formula, space group, system, theory, remark, result
an antiparallel bilayer of HfSe2 in AbC AcB stacking, -, "under a vertical pressure of 2 GPa, sites lettered from the bottom, anions in capitals", rev-vdW-DF2 with spin-orbit coupling, not checked against measurements, calculated band gap 0.2 eV
orthorhombic Ru2Si, #62, "r2SCAN structure, axes b < a < c", LAK + Boltzmann transport with a constant mean free path, the same calculation in r2SCAN missed its lab check, apparent carrier concentration from the magnitude of the mean Hall coefficient at 295 K 7.25 ×10²² cm⁻³; ratio of Hall mobility to mean free path (in nm) at 295 K 0.694 cm² V⁻¹ s⁻¹
additional N atom in a-Ta4N5, -, "in one cell, at the most stable site, with nearby atoms Ta 1.98, Ta 2.04, Ta 2.26, Ta 2.27, Ta 2.33 Å away", r2SCAN, a learned potential made the glass, q_Bader(N) -1.64 e; approximate partial volume of N 3.9 Å3; maximum host-atom displacement (Ta atom) 0.34 Å
diamond cubic Si, -, "substitutional rhenium impurity, net spin 2 μB at charge +1 and 1 μB at charge 0", r2SCAN, "one charge would lose its carrier to a band; such barriers missed their lab check, and real ones can be far lower", "classical hole capture barrier at charge 0 from the configuration coordinate diagram 0.19 eV; nonradiative hole capture barrier in the Marcus approximation, charge state 0 before capture 0.20 eV"
"Si0.25Ge0.75 (001) surface, 2×1 reconstruction, no adsorbates", -, "reaction PH3(g) → PH2* + H* (dissociative adsorption) at the two atoms of one dimer (bare Si and bare Si), 2.51 nm² cell", transition-state theory on rev-vdW-DF2//r²SCAN+rVV10, r2SCAN+rVV10 missed its lab check on barriers; one random arrangement of the alloy, "common logarithm of the barrier-crossing frequency per free site, in s⁻¹, from the gas at 1 Torr and 400 °C 4.5; common logarithm of the barrier-crossing frequency per free site, in s⁻¹, from the gas at 1 Torr and 500 °C 4.3; log10(k/s⁻¹) from the adsorbed state at 300 °C 6.5; log10(k/s⁻¹) from the adsorbed state at 400 °C 7.4; log10(k/s⁻¹) from the adsorbed state at 500 °C 8.0"
"amorphous mixed oxide of indium, gallium and zinc in the atomic proportions 4:2:3", -, "Ga atom (bonded to 4 O; 2.64 Å from the defect) at interstitial H (charge -1; as a hydroxyl; nearest metals Ga at 2.3 Å, Zn at 2.5 Å, Zn at 2.5 Å, Zn at 2.5 Å and Ga at 2.6 Å)", HSE06 on r²SCAN geometries, "such values missed their lab check; a learned potential made the glass; it may ionize in a larger cell; metals trap two of the electrons, and in HSE06 such forms are almost never as stable as charge +1; the sign means little, as η is near 1", gallium-71 quadrupolar coupling C_Q 20.2 MHz
4H-SiC(0001) slab whose top-layer Si atoms are each capped with a single H, -, "etch step (*C)3SiH + NF2(g) → (*C)3Si• + NHF2(g) (NF2• taking H), 0.98 nm² cell", r²SCAN+rVV10, on the hexagonally stacked one of this polytype's two terraces, "ΔE_ZPE, adsorbed reactant to TS -0.05 eV; ZPE correction to ETS (referenced to the separated reactants) -0.04 eV; ZPE correction to E_ads (before reaction) 0.01 eV; change in zero-point energy from isolated reactants to isolated products 0.12 eV"
rutile-type TiO2, -, "(100) film clamped to the lattice of WO2, space group C2", PBEsol, not checked against measurements, calculated band gap 2.2 eV
amorphous SiO2 film surface with an areal OH density of 4.1/nm², -, "p-toluidine adsorbed, 1.45 nm² cell", r²SCAN+rVV10, one patch of a glass that a learned potential made; the slab has a lower form, "shift in the slab cell's dipole moment caused by adsorption (positive end towards vacuum counted as positive) 0.04 e Å; vibrational zero-point term in the adsorption energy 0.07 eV; ΔS_ads^harm at 250 °C, 1 bar -200 J/(mol K)"
"cleavage of the Si–O bond in Si(CH3)(OH)2-OSiH3, a molecular model of low-k organosilicate glass, by aqueous H3PO4", -, "3 further explicit waters, etchant at 1 mol/L, associative path", ωB97M-V/SMD//B3LYP-D4, this method missed its lab check; the change with temperature is unreliable, maximum Gibbs energy rise from the reactants or any minimum to a later transition state at 80 °C 97.0 kJ/mol; common logarithm of the transition-state theory (TST) rate per bond per second in 1 molar etchant at 80 °C -1.5; maximum Gibbs energy rise from the reactants or any minimum to a later transition state at 160 °C 114.1 kJ/mol; common logarithm of the transition-state theory (TST) rate per bond per second in 1 molar etchant at 160 °C -0.8
H loss from C6H6* to give H* and cyclic CCHCHCHCHCH* on Ru(10-11), -, -, rev-vdW-DF2, -, "r(C···H) of the scissile bond in the transition structure 1.63 Å; magnitude of the imaginary vibrational wavenumber at the saddle point, slab kept rigid 882 1/cm; net QTAIM charge on the adsorbate in the transition state -0.64 e; zero-point energy correction to the forward activation energy -0.15 eV"
amorphous In-Zn-O with In:Zn = 1:3, -, "Zn atom (bonded to 3 O; to 4 O without the defect; 2.52 Å from the defect) at an O vacancy holding one H (charge +1; as H on metal; the missing O was bonded to 1 In and 3 Zn; nearest metals Zn at 1.9 Å, Zn at 1.9 Å, Zn at 2.5 Å, In at 2.7 Å and In at 3.3 Å)", LAK on r²SCAN geometries, such values missed their lab check; a learned potential made the glass; the structure isn't a minimum in HSE06, ⁶⁷Zn quadrupolar coupling constant C_Q 52.7 MHz
gas-phase reaction Ir(MeCp)(cod) → Ir(cyclo[CH2CH2CHCHCH2CHCHCH])(MeCp) + H, -, "cod: 1,5-cyclooctadiene", r²SCAN-D4//PBE0-D3(BJ), not checked against measurements, ΔH_rxn at 298 K 359.4 kJ/mol
free-standing (001) slab of antipolar orthorhombic (Pbca) HfO2 with 6 cation layers, -, "indexed on a 10.0 × 5.2 × 5.0 Å cell, at +3% biaxial strain, bare", r²SCAN+rVV10, this method missed its lab check, "cation interlayer relaxation Δd_1,2 vs. bulk (counted from the surface inward, top and bottom averaged) 3.4 %; cation interlayer relaxation Δd_2,3 vs. bulk (counted from the surface inward, top and bottom averaged) 1.0 %; cation interlayer relaxation Δd_3,4 vs. bulk (counted from the surface inward, top and bottom averaged) 0.4 %"
a-InGaZnO4 at a low density of 4.75 g/cm³, -, "Zn atom (neighbours O at 1.86, 1.88 and 2.02 Å; H at 1.65 Å; nearest metal Ga at 3.06 Å; 1.65 Å from the defect) at interstitial H (charge 0; as H on metal; nearest metals Zn at 1.6 Å, In at 2.1 Å, Zn at 3.2 Å, In at 3.5 Å and Ga at 3.6 Å)", LAK on r²SCAN geometries, a learned potential made the glass; the structure isn't a minimum in HSE06; the isotropic part lacks core polarization; this form is never the stable one in HSE06, a_iso(⁶⁷Zn) -78.0 MHz; principal ⁶⁷Zn hyperfine coupling constant of smallest magnitude -63.0 MHz; intermediate-magnitude ⁶⁷Zn A-tensor principal component -68.0 MHz; largest-magnitude principal value of the ⁶⁷Zn hyperfine tensor -103 MHz
gas-phase dissociative electron attachment e⁻ + SiCl(NMe2) → Si(NMe2) + Cl⁻, -, -, ωB97M-V//ωB97X-D3(BJ), not checked against measurements, thermochemical threshold Eth(0 K) 1.02 eV
bare Rh(111), -, "C atom (in C6H14NSi; bonded to 3 H and C; one of 4 alike) of reacted SiH3(NiPr2) (split into C6H14NSi (on Rh) and 3 × H (on Rh)), coverage 1.01 per nm²", RPBE ΔSCF on r²SCAN+rVV10 geometries, "its lab check passed, but had no case like this; other products may be lower; the hole is probably overscreened in this small cell; a charge-transfer final state, so the main line may lie higher", "binding energy of the C 1s photoemission line (zero at the Fermi level, calibrated using one measured line) 284.67 eV"
"tetragonal polymorph of HfO2 (P42/nmc) with 6.25% of its cations replaced by Sr, one cation plane normal to the polar phase's b axis being filled before the adjacent one is started, and 3.12% of its O sites left vacant to balance the charge", -, "stress-free, Hf30Sr2O62 cell", r²SCAN+rVV10, "the tetragonal cell is distorted, and is tetragonal only on average", cell volume divided by the number of cation sites 33.34 Å3
cubic In4AsP3, #215, "aluminum interstitial, an ordered alloy", HSE06, -, dNN(Al–P) at q = +3 2.43 Å; dNN(Al–P) at q = +2 2.46 Å; dNN(Al–P) at q = +1 2.49 Å
"Ir(111), with a quarter layer of O in fcc hollows (2×2)", -, "O atom (bonded to O, and to Ir of the surface) of intact adsorbed O3, coverage 0.98 per nm²", r²SCAN on r²SCAN+rVV10 geometries, "at best metastable, as a reacted form is lower", O Bader charge (ground state) -0.38 e; atoms-in-molecules (AIM) charge on O with the core vacancy present and its charge counted -0.30 e; Bader electrons gained by the adsorbate upon core-hole creation (overestimates the charge transfer) 0.82
"Zn0.67Mg0.33O (wurtzite), In content 8.33% of cation sites, compensating cation vacancies 4.17% of cation sites", -, "stress-free, one quasi-random Zn26Mg16In4O48 cell", r²SCAN+rVV10, this method missed its lab check, "basal-plane high-frequency permittivity ε∞,11, 3 ∥ c 3.69; ion-clamped dielectric constant parallel to c 3.78"
beta-Si3N4, #176, "rhodium interstitial, net spin 1 μB at charge 0 and 0 μB at charge -1", r²SCAN + one-dimensional multiphonon theory with HSE06 coupling, "the carrier changes its orbital on the way; from an extrapolated curve; other routes probably dominate; such values missed their lab check badly, and real capture can be far faster", hole capture cross section by direct multiphonon emission at 300 K for the defect in charge state -1 8.3e-22 cm²
"loss of one H atom from adsorbed CH3O to the Mo(110) surface, leaving HCHO* and H*", -, -, rev-vdW-DF2, this method missed its lab check, transition-state energy relative to the adsorbed reactant 0.88 eV
single Pt atom on freestanding pristine monolayer 1H-MoS2, -, -, HSE06+rVV10 on r²SCAN+rVV10 geometries, the same calculation in r2SCAN+rVV10 missed its lab check, "binding energy at the most stable site, relative to the free atom (positive = bound) 2.88 eV; penetration transition-state energy vs. free atom 1.31 eV"
"P21/c HfO2 with 9.38% of the cations replaced by Ca, charge-balanced by O vacancies at 4.69% site concentration", -, "stress-free, one quasi-random Hf29Ca3O61 cell", PBEsol, not checked against measurements; the polar phase is strongly distorted; a more distorted form of the stress-free polar phase is lower, ΔE relative to the polar Pca2_1 phase -17.5 meV per formula unit
an isolated pair of neutral Ti and Pt atoms, -, "lowest electronic state found, relative to the separate atoms", scalar-relativistic Hartree-Fock, "not checked against measurements; lacks spin-orbit coupling, which matters here", pair interaction energy at an interatomic distance of 1 Å 146.5 eV; pair interaction energy at an interatomic distance of 1.1 Å 90.81 eV; pair interaction energy at an interatomic distance of 1.2 Å 56.86 eV; pair interaction energy at an interatomic distance of 1.3 Å 35.33 eV; pair interaction energy at an interatomic distance of 1.4 Å 21.72 eV; pair interaction energy at an interatomic distance of 1.5 Å 13.29 eV
gas-phase dissociative electron attachment e⁻ + InCl2(NMe2) → InCl(NMe2)⁻ + Cl, -, -, B2GP-PLYP-D3(BJ)//ωB97X-D3(BJ), not checked against measurements, thermochemical threshold Eth(0 K) 1.12 eV
the gas-phase reaction Ir(Me-amd)(CO)2 → Ir(CO)2 + Me-amd, -, "Me-amd: N,N'-dimethylacetamidinate", a collision-limit estimate on ωB97M(2)//PBE0-D3(BJ) with Lindemann falloff, not checked against measurements; spin-orbit coupling is treated only roughly, "log₁₀ kub (s⁻¹), upper bound at T = 300 °C and p(N2) = 100 Pa -21.2"
"m-ZrO2(-111) with 4.5 bridging OH nm⁻², after Br substitution of 4.5 OH nm⁻²", -, "removal of one surface atom as ZrBr4(g), 1.33 nm² cell", HSE06//r²SCAN+rVV10, not checked against measurements; an upper bound, "E_rem, lowest value among the sites found, any ligands sourced from the surface 5.87 eV"
the gas-phase dissociative electron attachment e⁻ + TiOF → TiF + O⁻, -, -, ωB97M-V//ωB97X-D3(BJ), "not checked against measurements; unsure, as CCSD(T) disagrees", thermochemical threshold Eth(0 K) 5.23 eV
dissociative electron attachment to gas-phase B(SiCl3)Cl2 yielding B(SiCl3)Cl⁻ + Cl, -, -, r²SCAN-D4//ωB97X-D3(BJ), not checked against measurements; a ground state's spin is unsure, thermochemical threshold Eth(0 K) 3.00 eV
zinc blende GaAs, -, "nickel substituting for gallium, charge -1, 2 unpaired electrons", r2SCAN, -, on-site force constant of Ni along the softest direction 7.5 eV/Å²; intermediate principal value of the onsite force-constant tensor Φii of the nickel atom 7.5 eV/Å²; largest eigenvalue of the on-site force-constant matrix of Ni 9.9 eV/Å²